First-principles data

Task: estimate the PET-OMAD-S (machine-learned potential) result for Nb3CN2 (Immm, No. 71) ([010], [001] shear strain component = +3%).
Answer: energy difference ΔE with respect to the unstrained lattice 3.881 meV per atom and shear stress 3.791 GPa

Task: estimate the SevenNet-0 (machine-learned potential) result for Al4Zr2C5 (R-3m) (+1.5% uniaxial strain along [1-100]).
Answer: energy difference ΔE with respect to the unstrained lattice 2.272 meV per atom and applied uniaxial stress (σ > 0 for tension) 3.998 GPa

Q: What does PET-OMat-S+D3(BJ) (machine-learned potential) give for Sb2SSeTe (C2/m, No. 12) (biaxial ε∥ = -1%, (100) plane)?
A: The energy difference ΔE with respect to the unstrained lattice is 1.120 meV per atom and the average in-plane stress (σxx + σyy)/2 (tensile > 0) is -0.682 GPa.

Q: What does rev-vdW-DF2 give for LiCaCl3 (Cmc21, No. 36) ([001], [010] shear strain component = +2.25%)?
A: The energy difference ΔE with respect to the unstrained lattice is 0.499 meV per atom and the shear stress is 0.318 GPa.

Task: estimate the MACE-MPA-0 (machine-learned potential) result for YPd5Al4 (P4/mmm, No. 123) (+1.5% strain applied along the [100] axis).
Answer: energy difference ΔE with respect to the unstrained lattice 0.640 meV per atom and applied uniaxial stress (σ > 0 for tension) 0.873 GPa

Q: What does r2SCAN give for Mg2ZnAs2 (Ibam, No. 72) (-3% strain applied along the [001] axis)?
A: The energy difference ΔE with respect to the unstrained lattice is 2.657 meV per atom and the applied uniaxial stress (σ > 0 for tension) is -1.508 GPa.

Task: estimate the r2SCAN result for h-WO3 (P6/mmm, No. 191) (biaxial ε∥ = +1%, (11-20) plane).
Answer: energy difference ΔE with respect to the unstrained lattice 4.419 meV per atom and average in-plane stress (σxx + σyy)/2 (tensile > 0) 4.982 GPa

Q: What does CHGNet 0.3.0 (machine-learned potential) give for ScP (P-6m2, No. 187) ([11-20] axis strained by +3%, remaining dimensions unchanged)?
A: The energy difference ΔE with respect to the unstrained lattice is 7.243 meV per atom and the applied uniaxial stress (σ > 0 for tension) is 3.722 GPa.